At the DFT (PBE) level, ZnK6Te4 in P6_3mc (+1% biaxial strain parallel to (0001)) shows a volume of 40.6 Å³/atom.